compound & space group & system & functional & remark & static relative permittivity & experiment \\
\hline
scheelite-type ThGeO4 & - & +0.75% isotropic strain within the (001) plane & DFT-r2SCAN & - & 19 & - \\
indium aluminum nitride InAlN2 & P3m1 & +0.5% isotropic strain within the (0001) plane & r2SCAN+D3(BJ) & - & 10 & - \\
wurtzite AlSb & - & - & DFT-PBEsol & doubtful & 13 & AlSb (F-43m): static permittivity = 11 (300 K) \\
MgSiAs2 & I-42d & lattice fixed to that of MgSiP2 & DFT-PBEsol & doubtful & 12 & - \\
Mg2ZnCl6 & C2/m & on the lattice of Mg2CdCl6 & PBE+D3(BJ) & - & 7 & - \\
cotunnite-type ZrO2 & Pnma & - & DFT-r2SCAN & - & 28 & ZrO2 (phase not stated): static permittivity = 25 (gate dielectric) \\
CaCdSi2O6 & C2/c & lattice fixed to that of CaZnSi2O6 & DFT-PBEsol & - & 8 & - \\
PbSb2O6-type SrSb2O6 & P-31m & +3% biaxial strain in the (0001) plane & DFT-PBE & - & 10 & - \\
hafnium oxide HfO2 & P42/nmc & - & DFT (LDA) & - & 45 & HfO2 (phase not stated): static permittivity = 25 (298 K) \\
titanium oxide TiO2 & P3221 & lattice fixed to that of GeO2 & DFT-PBE & - & 9 & unstrained TiO2 (tetragonal): static permittivity = 100 (at 1 MHz) \\
magnesium zinc oxide MgZnO2 & Pmmn & +2% isotropic strain within the (010) plane & DFT-PBEsol & - & 20 & - \\
MgSeO4 & Cmcm & lattice fixed to that of MgSO4 & DFT-PBEsol & - & 7 & - \\
WMoS3Se & P3m1 & +2% biaxial strain in the (0001) plane & PBE+D3(BJ) & - & 13 & - \\
magnesium zinc sulfide MgZn4S5 & R3m & biaxially strained by +3% in the (0001) plane, cell otherwise fixed & DFT-PBE & - & 10 & - \\
WZ AlAs & - & - & DFT-PBE & - & 12 & AlAs (zincblende, F-43m): static permittivity = 10.1 (298 K) \\
Si3CO8 & C2 & - & DFT-PBEsol & - & 5 & - \\
willemite-II Si3N4 & I-43d & -1% isotropic strain within the (001) plane & DFT-PBEsol & - & 10 & unstrained Si3N4 (phase not stated): static permittivity = 7.4 \\
BeZn2S2Te & Imm2 & - & DFT-PBE & - & 10 & - \\
lanthanum lutetium oxide LaLuO3 & P3m1 & - & DFT-PBEsol & - & 21 & LaLuO3 (perovskite, Pnma): static permittivity = 22 (single crystal) \\
Al3P2As & Imm2 & on the lattice of Ga3P2As & DFT-PBEsol & - & 11 & - \\
fluorite-type SrF2 & - & biaxially strained by -2.25% in the (001) plane, cell otherwise fixed & DFT-PBEsol & - & 6 & unstrained SrF2 (fluorite, Fm-3m): static permittivity = 6.5 (298 K) \\
WMo3S5Se3 & Pm & +3% uniaxial strain along [010] & PBE+D3(BJ) & - & 13 & - \\
HfGeTi2O8 & P2 & - & DFT-PBEsol & - & 24 & - \\
rubidium potassium chloride RbKCl2 & P4/mmm & -0.8% [001] uniaxial strain & DFT-PBE & - & 9 & - \\
gallium nitride GaN & - & - & DFT-PBE & - & 11 & static permittivity = 9.3 \\
CaS & P63/mmc & - & DFT-PBE & - & 8 & CaS (Fm-3m): static permittivity = 9.3 \\
strontium calcium oxide SrCaO2 & R-3m & - & DFT (LDA) & - & 17 & - \\
gallium aluminum nitride GaAlN2 & Pmc21 & -1% [010] uniaxial strain & DFT-r2SCAN & - & 9 & - \\
NaMgBO3 & C2/c & +1% uniaxial strain along [100] & DFT-PBE & - & 9 & - \\
NaNO3 & R32 & [1-100], [0001] shear strain component = +4.5% & DFT-PBE & - & 7 & unstrained NaNO3 (R-3c): static permittivity = 5.2 (293 K) \\
GeSiO4 & Cmmm & -0.75% uniaxial strain along [100] & DFT-PBEsol & - & 12 & - \\
beryllium zinc oxide BeZnO2 & P3m1 & -0.5% [1-100] uniaxial strain & DFT-PBE & - & 10 & - \\